Calculated properties

When Ba$_{2}$ZrTiO$_{6}$ (Fm$\bar{3}$m) (relaxed from Fm-3m) is calculated with AM05, the ΔH$_{f}$ is -3.35 eV atom⁻¹.